DFT results

1. amorphous Si3N4 with 4.3×10¹⁴ cm⁻² NH2 and 4.3×10¹⁴ cm⁻² NH, reaction BuCCH → C6H9* + H* (by C-H scission, opening one of the surface's Si-N bonds; BuCCH = 1-hexyne), 1.16 nm² surface unit cell, gas-phase pressure of 10 Pa: transition-state theory on HSE06-D3(BJ)//r2SCAN+rVV10 (remark: r2SCAN+rVV10 missed its lab check on sticking probabilities; its edge-sharing tetrahedra may be unusually reactive; one patch of a glass that a learned potential made; the product can fall back, so it assumes a further step that takes 1 s; the slab has a lower form) log10(net TOF / s⁻¹) at 150 °C, without competing reactions -10.1, log10(net TOF / s⁻¹) at 250 °C, without competing reactions -9.1, log10(net TOF / s⁻¹) at 350 °C, without competing reactions -9.7, log10(net TOF / s⁻¹) at 450 °C, without competing reactions -10.2
2. model SiOCH: methylated a-SiO2, 2.8 Si-CH3 nm⁻², 1.4 OH nm⁻², reaction O-H* + MoCl5 → O-MoCl4* + HCl, 1.45 nm² surface unit cell, gas-phase pressure of 10 Pa: transition-state theory on rev-vdW-DF2//r2SCAN+rVV10 (remark: this method missed its lab check on sticking probabilities; one patch of a glass that a learned potential made; the slab may have a lower form) log10(net TOF / s⁻¹) at 150 °C, without competing reactions 0.2, log10(net TOF / s⁻¹) at 250 °C, without competing reactions 0.0, log10(net TOF / s⁻¹) at 350 °C, without competing reactions -0.2, log10(net TOF / s⁻¹) at 450 °C, without competing reactions -0.3
3. amorphous HfO2 with 6.7 OH per nm², reaction O-H* + Hf(OtBu)4 → O-Hf(OtBu)3* + tBuOH (Hf(OtBu)4 = tetrakis(tert-butoxo)hafnium) at a full inhibitor layer of aniline (bound by aniline + OH* → C6H6N* + H2O; 4.2 per nm²), less one molecule per cell,, 1.19 nm² cell, gas at 10 Pa: transition-state theory on optB88-vdW//r2SCAN+rVV10 (remark: not checked against measurements; a surface atom is drawn up, over an unknown barrier; an unconfirmed saddle; crowded by its periodic images; one patch of a glass that a learned potential made; with estimated vibrations) log10(net TOF / s⁻¹) at 150 °C, without competing reactions -5.9, log10(net TOF / s⁻¹) at 250 °C, without competing reactions -5.4, log10(net TOF / s⁻¹) at 350 °C, without competing reactions -5.4
4. non-crystalline Al2O3 with 7.2 surface OH groups per square nanometer, reaction O-H* + MoO2Cl2 → O-MoO2Cl* + HCl at a full inhibitor layer of CF3C2H4SH (bound by CF3C2H4SH + OH* → C3H4SF3* + H2O; 2.7 per nm²), 1.11 nm² surface unit cell, gas-phase pressure of 10 Pa: transition-state theory on ωB97M-V//r2SCAN+rVV10 (remark: not checked against measurements; an unconfirmed saddle; one patch of a glass that a learned potential made; the separated products may be too high; the slab has a lower form; with estimated vibrations) log10(net TOF / s⁻¹) at 250 °C, without competing reactions -1.2, log10(net TOF / s⁻¹) at 400 °C, without competing reactions -1.0, log10(net TOF / s⁻¹) at 550 °C, without competing reactions -0.8
5. clean tungsten (110) surface, reaction [C2H6N]* + AlMe2(OiPr) → Me* + [C2H6N]AlMe(OiPr) (AlMe2(OiPr) = isopropoxodimethylaluminium) at a full inhibitor layer of bis(dimethylamino)dimethylsilane (bound by SiMe2(NMe2)2 → SiC4H12N* + C2H6N*; 1.3 per nm²), 1.48 nm² surface unit cell, gas-phase pressure of 10 Pa: transition-state theory on rev-vdW-DF2//r2SCAN+rVV10 (remark: not checked against measurements; from a constrained structure, not a true saddle; the separated products may be too high; the top may be a constrained point on the way into the layer; with estimated vibrations) log10(net TOF / s⁻¹) at 150 °C, without competing reactions -12.5, log10(net TOF / s⁻¹) at 250 °C, without competing reactions -10.4, log10(net TOF / s⁻¹) at 350 °C, without competing reactions -8.9
6. TiN(111) with a full monolayer of O at the next-layer N lattice sites and 1/3 ML H bonded to O, reaction O-H* + Ru(EtCp)(NC4H4) → O-Ru(NC4H4)* + EtCpH (Ru(EtCp)(NC4H4) = (ethylcyclopentadienyl)(pyrrolyl)ruthenium), 0.93 nm² surface unit cell, gas-phase pressure of 10 Pa: transition-state theory on rev-vdW-DF2//r2SCAN+rVV10 (remark: this method missed its lab check on sticking probabilities; the path was followed in a higher electronic state; with estimated vibrations) log10(net TOF / s⁻¹) at 150 °C, without competing reactions -15.9, log10(net TOF / s⁻¹) at 250 °C, without competing reactions -13.1, log10(net TOF / s⁻¹) at 350 °C, without competing reactions -11.1, log10(net TOF / s⁻¹) at 450 °C, without competing reactions -9.7
7. clean ruthenium (0001) surface, reaction Ta(NMe2)5 → C10H29N5Ta* + H* (by C-H scission; Ta(NMe2)5 = pentakis(dimethylamido)tantalum) at a full inhibitor layer of (dimethylamino)trimethylsilane (bound by SiMe3(NMe2) → SiC5H14N* + ½ H2; 1.9 per nm²), 1.57 nm² surface unit cell, gas-phase pressure of 10 Pa: transition-state theory on rev-vdW-DF2//r2SCAN+rVV10 (remark: not checked against measurements; an unconfirmed saddle; assumes that the H is carried off; the inhibitors move aside, over an unknown barrier; with estimated vibrations) log10(net TOF / s⁻¹) at 150 °C, without competing reactions -9.3, log10(net TOF / s⁻¹) at 250 °C, without competing reactions -8.6, log10(net TOF / s⁻¹) at 350 °C, without competing reactions -8.1
8. Mo(110), with half a layer of O in threefold hollows (2×1), reaction Hf(NMe2)4 → C8H23HfN4* + H* (by C-H scission, on the surface's metal atoms; Hf(NMe2)4 = tetrakis(dimethylamido)hafnium), 1.12 nm² cell, gas at 10 Pa: transition-state theory on r2SCAN+rVV10 (remark: this method missed its lab check on sticking probabilities; a lower path may exist; assumes that the H is carried off; crowded by its periodic images; other bonds change too; the adsorbed molecule has a nearly broken bond; with estimated vibrations) log10(net TOF / s⁻¹) at 150 °C, without competing reactions 2.9, log10(net TOF / s⁻¹) at 250 °C, without competing reactions 4.0, log10(net TOF / s⁻¹) at 350 °C, without competing reactions 4.0, log10(net TOF / s⁻¹) at 450 °C, without competing reactions 4.0
9. clean copper (111) surface, reaction MoO2Cl2 → MoO2Cl* + Cl* at a full inhibitor layer of acetic acid (bound by AcOH → C2H3O2* + ½ H2; 6.7 per nm²), 1.48 nm² surface unit cell, gas-phase pressure of 10 Pa: transition-state theory on r2SCAN+rVV10 (remark: not checked against measurements; from a constrained structure, not a true saddle; the inhibitors move aside, over an unknown barrier; the product can fall back, so it assumes a further step that takes 1 s; the top may be a constrained point on the way into the layer; with estimated vibrations) log10(net TOF / s⁻¹) at 250 °C, without competing reactions -3.8, log10(net TOF / s⁻¹) at 400 °C, without competing reactions -5.8, log10(net TOF / s⁻¹) at 550 °C, without competing reactions -7.1